- OH-terminated α-cristobalite SiO₂(101) with 4.9 single Si-OH groups per nm², band of the Si-O stretch of OH bonded to Si (mixed with the motion of the slab's own bonds; bend of OH bonded to Si; the lower in wavenumber of 2 such; one mode per cell) at the reacting site before the step Zn-O-H* + Hf(NMe2)4 → Zn-O-Hf(NMe2)3* + HNMe2 (earlier: ZnMe2 binds at O-H and loses Me as CH4, then H2O replaces the grafted group's Me with OH, releasing CH4), 1.6 nm² per periodic cell: GGA-PBEsol average interatomic distance in the bonds that stretch 1.638 Å